ScInAl2N4 (space group P-4m2), biaxially strained by +2.4% in the (100) plane; PBEsol; elastic strain energy: 14.43 meV per atom; mean in-plane stress (negative in compression): 7.681 GPa